Computed values

Within r²SCAN, Sr3Zn4Si2 [C2/m] (remark: metallic, and in good metals electrons carry most of the heat) is found to have a K/G of 1.60, a P-wave velocity V_P of 4.45 km s⁻¹, a transverse wave speed c_T of 2.60 km s⁻¹, an average acoustic velocity of 2.88 km s⁻¹, a Debye temperature of 296 K and a κ_ph,min of 0.64 W/m-K. Within r²SCAN, La4Ge2Sb [I-42d] (remark: metallic, and in good metals electrons carry most of the heat) is found to have a K/G of 1.90, a P-wave velocity V_P of 3.72 km s⁻¹, a transverse wave speed c_T of 2.07 km s⁻¹, an average acoustic velocity of 2.30 km s⁻¹, a Debye temperature of 219 K and a κ_ph,min of 0.45 W/m-K. the Fe-Rh-Pt compound FeRh9Pt2 [P4/mmm] was studied in r²SCAN (remark: metallic, and in good metals electrons carry most of the heat), where its K/G equals 1.99, its P-wave velocity V_P equals 5.70 km s⁻¹, its transverse wave speed c_T equals 3.13 km s⁻¹, its average acoustic velocity equals 3.49 km s⁻¹, its Debye temperature equals 432 K and its κ_ph,min equals 1.2 W/m-K. Within r²SCAN, La2YMg3Ir2Pt [Amm2] (remark: metallic, and in good metals electrons carry most of the heat) is found to have a K/G of 2.59, a P-wave velocity V_P of 3.90 km s⁻¹, a transverse wave speed c_T of 1.97 km s⁻¹, an average acoustic velocity of 2.21 km s⁻¹, a Debye temperature of 235 K and a κ_ph,min of 0.56 W/m-K. Within r²SCAN, the Mg-Ag-Au-In compound MgAgAuIn [F-43m] (remark: metallic, and in good metals electrons carry most of the heat) is found to have a K/G of 4.29, a P-wave velocity V_P of 3.47 km s⁻¹, a transverse wave speed c_T of 1.46 km s⁻¹, an average acoustic velocity of 1.66 km s⁻¹, a Debye temperature of 186 K and a κ_ph,min of 0.51 W/m-K. Within r²SCAN, La4Ni3Si [Pmm2] (remark: metallic, and in good metals electrons carry most of the heat) is found to have a K/G of 3.57, a P-wave velocity V_P of 3.54 km s⁻¹, a transverse wave speed c_T of 1.60 km s⁻¹, an average acoustic velocity of 1.80 km s⁻¹, a Debye temperature of 188 K and a κ_ph,min of 0.46 W/m-K. the gallium zirconium nitride GaZr4N3 [P6_3/mmc] was studied in r²SCAN (remark: metallic, and in good metals electrons carry most of the heat), where its K/G equals 1.62, its P-wave velocity V_P equals 7.09 km s⁻¹, its transverse wave speed c_T equals 4.13 km s⁻¹, its average acoustic velocity equals 4.58 km s⁻¹, its Debye temperature equals 565 K and its κ_ph,min equals 1.5 W/m-K. the La-Y-Mg compound LaY5Mg4 [P4/mmm] was studied in r²SCAN (remark: metallic, and in good metals electrons carry most of the heat), where its K/G equals 1.82, its P-wave velocity V_P equals 4.14 km s⁻¹, its transverse wave speed c_T equals 2.33 km s⁻¹, its average acoustic velocity equals 2.60 km s⁻¹, its Debye temperature equals 251 K and its κ_ph,min equals 0.52 W/m-K.